{"compound": "Sc₂InN₃", "space_group": "P3̄m1", "method": "mBJ", "calculated direct band gap [eV]": 2.944}
{"compound": "hcp Ag", "space_group": "P63/mmc", "method": "DFT (PBE)", "θ_D from elastic constants [K]": 213.7, "experiment": "Ag (fcc, Fm-3m): Debye temperature = 225 K"}
{"compound": "GeSiO₄", "space_group": "P2₁", "system": "at the lattice parameters of SnSiO₄", "method": "HSE06@PBE", "calculated E_g [eV]": 5.7}
{"compound": "AlGaLu₂O₆", "space_group": "R3", "method": "DFT (PBEsol)", "remark": "doubtful", "directionally averaged hole effective mass (harmonic mean) [m0]": 1.916}
{"compound": "Pt", "space_group": "Fm-3m", "system": "at 10 GPa", "method": "r2SCAN meta-GGA", "electronic density of states near the Fermi level (within about 0.2 eV) [states/eV per atom]": 1.674, "⟨v_F⟩ [10⁵ m/s]": 4.479, "melting temperature T_m [K]": 2017, "experiment": "Pt (fcc, Fm-3m) at ambient pressure: melting point = 1770 °C"}
{"compound": "LiTi3S6", "space_group": "P-3m1", "system": "+3% biaxial strain in the (0001) plane, other dimensions held", "method": "PBE+D3(BJ)", "calculated E_g [eV]": 0.0}
{"compound": "ZnCdMgSe₃", "space_group": "P3m1", "method": "WC", "electron effective mass m* [m0]": 0.11}
{"compound": "PbZnSe2", "space_group": "P63mc", "method": "DFT-LDA", "remark": "without LO-TO splitting", "highest phonon wavenumber at q = 0 (without LO–TO splitting) [cm-1]": 248}
{"compound": "YbSi", "space_group": "Cmcm", "system": "(100) in-plane biaxial strain of +1%", "method": "r2SCAN meta-GGA", "electronic density of states near the Fermi level (within about 0.2 eV) [states/eV per atom]": 0.319, "strain energy E_s [meV atom⁻¹]": 1.825, "mean in-plane normal stress in the tension-positive convention [GPa]": 1.243}
{"compound": "NiScSb", "space_group": "F4̄3m", "system": "at the lattice parameters of LuNiSb", "method": "DFT (PBE)", "remark": "without LO-TO splitting", "highest phonon wavenumber at q = 0 (without LO–TO splitting) [cm-1]": 202}
{"compound": "W₂S₃Se", "space_group": "P3m1", "method": "vdW-DF-C09", "cell volume per atom [Å^3/atom]": 18}
{"compound": "Sc₂YN₃", "space_group": "P2₁/m", "method": "DFT-LDA", "remark": "doubtful: it includes the strain energy of another functional's geometry", "formation energy from the elements [eV atom⁻¹]": -2.2}